Computed values

beta-GaCo, (110) surface, thickness t = 4.1 Å by DFT (PBE) → surface energy 1.58 J/m2